Simulation summary

We ran DFT (r2SCAN) on V2CrIr5 (Pbam) and found that its states at the Fermi level is 0.43 per eV per atom.

When La2MnGe4 (Amm2) is calculated with DFT (r2SCAN), the energy of formation is -0.68 eV/atom.

We ran DFT (r2SCAN) on LaCoAsN (P4/nmm) and found that its bulk modulus is 143 GPa.

When K3Au3Sb2 (R-3m) is calculated with r²SCAN+rVV10 shifted to the HSE06 gap, the calculated onset above band gap is 0.03 eV, the onset of direct absorption at 10 per μm is 2.00 eV, the direct absorption at 589 nm is 18 per μm and the efficiency of an ideal solar cell 0.5 μm thick by direct absorption is 31.8 %.

When Y2Fe2Si2B (C2/m) is calculated with DFT (r2SCAN), the states at the Fermi level is 0.34 per eV per atom.

We ran r²SCAN+U on AgCrPuO6 (P-31c) and found that its calculated band gap is 0.00 eV.

We ran DFT (r2SCAN) on Mg5In2Sn (Immm) and found that its resistivity times mean free path along worst axis is 11.1 ×10⁻¹⁶ Ω m².

We ran r²SCAN+U on Pb2CrF7 (P21/c) and found that its nearest neighbours (Cr–F) is 1.89 Å and its nearest neighbours (Pb–F) is 2.34 Å.